Relaxed structures from a DFT study of CCHCHC adsorbed on Rh(211) precovered with 16.9 O per nm²

They can include metastable forms and reference structures, such as a clean host or a free molecule. Learned potentials proposed many of the starting structures, and made any amorphous part.

A slab (C4H2O18Rh72), relaxed in rev-vdW-DF2 with the first 36 atoms held:
96
Lattice="10.4379 0 0 -2.0876 10.227 0 0 0 25" pbc="T T F"
Rh 9.394 0.852 6
Rh 7.307 2.557 6
Rh 5.219 4.261 6
Rh 3.131 5.966 6
Rh 1.044 7.67 6
Rh -1.044 9.375 6
Rh 3.479 0 6.778
Rh 1.392 1.704 6.778
Rh -0.696 3.409 6.778
Rh 7.654 5.114 6.778
Rh 5.567 6.818 6.778
Rh 3.479 8.523 6.778
Rh 5.915 0.852 7.556
Rh 3.827 2.557 7.556
Rh 1.74 4.261 7.556
Rh -0.348 5.966 7.556
Rh 8.002 7.67 7.556
Rh 5.915 9.375 7.556
Rh 0 0 8.334
Rh 8.35 1.704 8.334
Rh 6.263 3.409 8.334
Rh 4.175 5.114 8.334
Rh 2.088 6.818 8.334
Rh 0 8.523 8.334
Rh 2.436 0.852 9.112
Rh 0.348 2.557 9.112
Rh 8.698 4.261 9.112
Rh 6.611 5.966 9.112
Rh 4.523 7.67 9.112
Rh 2.436 9.375 9.112
Rh 6.959 0 9.89
Rh 4.871 1.704 9.89
Rh 2.783 3.409 9.89
Rh 0.696 5.114 9.89
Rh -1.392 6.818 9.89
Rh 6.959 8.523 9.89
Rh 9.405 0.839 10.627
Rh 7.326 2.536 10.619
Rh 5.191 4.279 10.636
Rh 3.115 5.97 10.638
Rh 1.052 7.673 10.645
Rh -1.029 9.373 10.647
Rh 3.488 0.016 11.44
Rh 1.41 1.696 11.42
Rh -0.68 3.397 11.423
Rh 7.661 5.136 11.37
Rh 5.551 6.822 11.408
Rh 3.476 8.549 11.421
Rh 5.935 0.896 12.186
Rh 3.851 2.568 12.223
Rh 1.789 4.276 12.191
Rh -0.313 6.012 12.179
Rh 8.027 7.714 12.181
Rh 5.936 9.425 12.168
Rh 6.297 3.461 12.939
Rh 2.112 6.824 12.908
Rh 8.286 1.744 13.027
Rh -0.008 8.519 12.987
Rh 8.326 10.224 12.993
Rh 4.192 5.047 13.138
Rh 8.702 4.238 13.825
Rh 6.573 5.93 13.848
Rh 4.474 7.621 13.928
Rh 0.238 2.508 13.969
O 1.46 4.013 14.084
O -0.414 5.628 14.127
O 5.767 9.064 14.14
Rh 2.432 9.306 14.127
O 5.801 0.606 14.186
O 3.586 2.325 14.216
O 7.867 7.353 14.208
Rh 2.325 0.733 14.252
O 9.477 1.01 14.426
O -0.975 9.456 14.428
C 7.436 2.865 14.459
C 5.5 4.409 14.498
O 1.213 7.785 14.487
O 3.218 6.231 14.555
O 1.351 1.973 15.509
O 3.678 0.122 15.553
Rh 8.871 6.307 15.616
Rh 4.949 1.736 15.729
Rh 6.509 7.888 15.694
Rh 4.578 9.667 15.698
C 6.825 2.897 15.773
Rh 2.618 3.473 15.776
C 5.722 3.8 15.802
Rh 1.608 6.34 15.884
H 7.36 2.589 16.676
H 5.373 4.265 16.73
O -0.052 6.396 16.69
O 2.422 4.971 16.812
O 7.619 6.952 16.892
O 5.978 0.633 16.966
O 3.66 2.449 16.971
O 5.372 8.563 17.027

A slab (C4H2O18Rh72), relaxed in rev-vdW-DF2 with the first 36 atoms held:
96
Lattice="10.4379 0 0 -2.0876 10.227 0 0 0 25" pbc="T T F"
Rh 9.394 0.852 6
Rh 7.307 2.557 6
Rh 5.219 4.261 6
Rh 3.131 5.966 6
Rh 1.044 7.67 6
Rh -1.044 9.375 6
Rh 3.479 0 6.778
Rh 1.392 1.704 6.778
Rh -0.696 3.409 6.778
Rh 7.654 5.114 6.778
Rh 5.567 6.818 6.778
Rh 3.479 8.523 6.778
Rh 5.915 0.852 7.556
Rh 3.827 2.557 7.556
Rh 1.74 4.261 7.556
Rh -0.348 5.966 7.556
Rh 8.002 7.67 7.556
Rh 5.915 9.375 7.556
Rh 0 0 8.334
Rh 8.35 1.704 8.334
Rh 6.263 3.409 8.334
Rh 4.175 5.114 8.334
Rh 2.088 6.818 8.334
Rh 0 8.523 8.334
Rh 2.436 0.852 9.112
Rh 0.348 2.557 9.112
Rh 8.698 4.261 9.112
Rh 6.611 5.966 9.112
Rh 4.523 7.67 9.112
Rh 2.436 9.375 9.112
Rh 6.959 0 9.89
Rh 4.871 1.704 9.89
Rh 2.783 3.409 9.89
Rh 0.696 5.114 9.89
Rh -1.392 6.818 9.89
Rh 6.959 8.523 9.89
Rh 9.417 0.839 10.641
Rh 7.332 2.538 10.616
Rh 5.195 4.286 10.627
Rh 3.121 5.971 10.639
Rh -1.03 9.385 10.627
Rh 1.05 7.675 10.652
Rh 3.493 0.016 11.445
Rh 1.418 1.698 11.428
Rh -0.684 3.41 11.448
Rh 7.675 5.139 11.391
Rh 5.549 6.825 11.425
Rh 3.466 8.541 11.451
Rh -0.351 5.949 12.132
Rh 5.94 0.89 12.185
Rh 3.854 2.572 12.192
Rh 1.76 4.268 12.218
Rh 8.03 7.703 12.171
Rh 5.926 9.428 12.158
Rh 6.321 3.474 12.925
Rh 2.09 6.758 12.903
Rh -0.044 8.521 12.897
Rh 8.307 1.769 13.028
Rh 8.333 10.201 12.992
Rh 4.195 5.039 13.141
Rh 6.607 5.936 13.854
Rh 0.245 2.526 13.988
Rh 8.795 4.344 14
Rh 4.396 7.551 14.012
O 3.576 2.248 14.143
O 5.68 8.994 14.09
O 5.736 0.56 14.172
O 1.439 4.129 14.206
O 7.936 7.349 14.187
Rh 2.371 9.251 14.197
Rh 2.336 0.665 14.28
O 9.509 1.01 14.406
C 7.483 2.903 14.421
O 1.066 7.704 14.385
C 5.524 4.425 14.483
O -0.959 9.363 14.542
O 3.136 6.125 14.594
O -0.783 5.421 15.415
O 1.381 1.941 15.5
O 3.665 0.122 15.621
Rh 1.177 5.751 15.589
Rh -0.902 7.414 15.551
Rh 6.609 7.944 15.604
Rh 4.942 1.754 15.738
C 6.885 2.937 15.74
Rh 2.688 3.348 15.741
Rh 4.563 9.675 15.669
C 5.778 3.828 15.783
H 7.415 2.606 16.639
H 5.429 4.279 16.717
O 8.048 7.537 16.724
O 0.536 7.126 16.765
O 6.011 0.663 16.94
O 1.765 4.513 16.884
O 5.498 8.649 16.956
O 3.813 2.595 17.065

A slab (O18Rh72), relaxed in rev-vdW-DF2 with the first 36 atoms held:
90
Lattice="10.4379 0 0 -2.0876 10.227 0 0 0 25" pbc="T T F"
Rh 9.394 0.852 6
Rh 7.307 2.557 6
Rh 5.219 4.261 6
Rh 3.131 5.966 6
Rh 1.044 7.67 6
Rh -1.044 9.375 6
Rh 3.479 0 6.778
Rh 1.392 1.704 6.778
Rh -0.696 3.409 6.778
Rh 7.654 5.114 6.778
Rh 5.567 6.818 6.778
Rh 3.479 8.523 6.778
Rh 5.915 0.852 7.556
Rh 3.827 2.557 7.556
Rh 1.74 4.261 7.556
Rh -0.348 5.966 7.556
Rh 8.002 7.67 7.556
Rh 5.915 9.375 7.556
Rh 0 0 8.334
Rh 8.35 1.704 8.334
Rh 6.263 3.409 8.334
Rh 4.175 5.114 8.334
Rh 2.088 6.818 8.334
Rh 0 8.523 8.334
Rh 2.436 0.852 9.112
Rh 0.348 2.557 9.112
Rh 8.698 4.261 9.112
Rh 6.611 5.966 9.112
Rh 4.523 7.67 9.112
Rh 2.436 9.375 9.112
Rh 6.959 0 9.89
Rh 4.871 1.704 9.89
Rh 2.783 3.409 9.89
Rh 0.696 5.114 9.89
Rh -1.392 6.818 9.89
Rh 6.959 8.523 9.89
Rh 9.409 0.842 10.639
Rh 7.317 2.566 10.632
Rh 5.229 4.271 10.636
Rh 3.115 5.984 10.655
Rh 1.04 7.66 10.688
Rh -1.035 9.357 10.674
Rh 3.488 0.011 11.445
Rh 1.404 1.688 11.422
Rh 9.737 3.41 11.441
Rh 7.653 5.095 11.449
Rh 5.557 6.826 11.411
Rh 3.468 8.523 11.493
Rh 5.961 0.904 12.114
Rh 3.865 2.623 12.105
Rh 1.722 4.274 12.153
Rh -0.373 5.948 12.175
Rh 8.038 7.699 12.235
Rh 5.924 9.399 12.154
Rh 4.217 5.117 12.932
Rh 8.307 1.754 12.954
Rh 0.04 8.502 12.974
Rh 8.307 10.206 13.024
Rh 6.257 3.427 13.067
Rh 2.066 6.752 13.06
Rh 8.676 4.317 13.801
Rh 6.601 5.918 13.755
Rh 0.179 2.521 13.947
O 3.502 2.549 14.032
O 1.095 4.272 14.046
O 5.784 0.67 14.052
O 5.629 8.896 14.082
Rh 2.366 0.887 14.225
O 7.985 7.22 14.206
Rh 4.419 7.417 14.194
Rh 2.448 9.336 14.19
O 9.42 1.037 14.415
O -0.85 9.508 14.505
O 3.259 5.79 14.56
O 1.165 7.891 14.586
Rh 5.069 2.168 15.254
O 1.481 2.178 15.447
Rh 2.569 3.91 15.357
O 3.791 0.396 15.469
Rh 6.838 8.126 15.549
Rh 4.726 9.995 15.536
O 8.867 4.629 15.677
Rh -0.429 8.042 15.954
O 4.188 3.435 16.311
O 6.426 1.409 16.364
Rh -0.077 5.427 16.369
O 8.334 8.206 16.673
O 1.449 4.502 16.762
O 5.778 9.11 16.791
O 0.432 7.012 17.198
